DFT results

According to HSE03, tetragonal PdPtSi2 (No. 99) (uniaxial [100] strain of -0.5%) has a DOS near EF (about ±0.2 eV) of 0.149 states/eV per atom, an energy relative to the unstrained structure of 0.006 meV atom⁻¹ and an axial stress under uniaxial loading (tensile positive) of -0.212 GPa.
At the HSE06 level, tetragonal Ag2LaY3 (No. 123) (uniaxial [110] strain of +3.6%) shows a volume of 29 A^3/atom.
At the PBEsol level, tetragonal Cu3Ti4 (No. 139) shows a volume of 14 A^3/atom.
According to r2SCAN, tetragonal AlO6TaTi (No. 102) has a theoretical E_gap of 2.5 eV.
At the rev-vdW-DF2 level, trigonal SeTeZr (No. 156) (biaxially strained by -2.4% in the (0001) plane) shows a DOS near EF (about ±0.2 eV) of 0.309 states/eV per atom, an energy relative to the unstrained structure of 11.13 meV atom⁻¹ and an avg. in-plane stress (+ = tension) of -2.559 GPa.
At the LC-ωPBE level, R-phase BiFeO3 (applied [0001]–[11-20] shear of +5.4%) shows a theoretical E_gap of 8.6 eV.
At the SCAN level, orthorhombic HfIrNiSi2 (No. 66) (in the HfCoNiSi2 lattice) shows a DOS near EF (about ±0.2 eV) of 0.333 states/eV per atom.
According to r2SCAN, CoPd2NiSi4 (Pm) has an a-axis length of 7.983 Å, a unit-cell edge length b of 3.326 Å, a c-axis lattice parameter of 8.022 Å, a density ρ of 6.936 g/cm3, an average nearest-neighbor distance of 2.322 Å and a lattice parameter β (conventional cell) of 95.41 degrees.